| formula | space group | functional | remark | result |
|---|---|---|---|---|
| Ba2HgSOBr2 | Cm, monoclinic | HISS+SOC | - | harmonic average of the effective mass of holes over crystal directions 2.200 m0; G_VRH 11.99 GPa; VRH Young's modulus 31.13 GPa; maximum phonon frequency at Γ (simulation cell) 573.6 cm^-1; Hill-averaged Poisson ratio 0.298; polycrystalline longitudinal sound velocity 2.828 km s⁻¹ |
| RaCaSe2 | R-3m, rhombohedral | DFT (r2SCAN) | doubtful: two programs disagree under PBEsol | harmonic average of the effective mass of holes over crystal directions 0.467 m0 |
| Cs2Mg2SbBi | P4mm, tetragonal | DFT-PBEsol | - | harmonic average of the effective mass of holes over crystal directions 0.438 m0; G_VRH 11.86 GPa; VRH Young's modulus 29.22 GPa; elastic stiffness constant C11 44.60 GPa; elastic stiffness constant C12 6.22 GPa |
| GaPO2S2 | P1, triclinic | DFT-PBEsol | - | harmonic average of the effective mass of holes over crystal directions 1.134 m0; G_VRH 18.57 GPa; VRH Young's modulus 45.00 GPa; Hill-averaged Poisson ratio 0.212; polycrystalline longitudinal sound velocity 4.194 km s⁻¹ |